Computed values

According to RPBE on rescaled rev-vdW-DF2 geometries, a chemisorbed atomic F layer on the Pd(111) surface (θ_F = 10.1 atoms/nm²) (remark: the same calculation in rev-vdW-DF2 missed its lab check on pure metals; metastable, as a structure with a displaced host atom lies lower) has a mean adsorption energy per F atom, F taken from gaseous HF minus ½ H2, negative if exothermic of 1.06 eV.
According to RPBE on rescaled rev-vdW-DF2 geometries, a layer of F atoms adsorbed on the (110) surface of CoSi2 terminated by Co and Si (θ_F = 9.9 atoms/nm²) (remark: the same calculation in rev-vdW-DF2 missed its lab check on pure metals; the layer reconstructs the surface, and other reconstructions may be lower; metastable, as a structure with a displaced host atom lies lower) has a mean adsorption energy per F atom, F taken from gaseous HF minus ½ H2, negative if exothermic of -0.83 eV.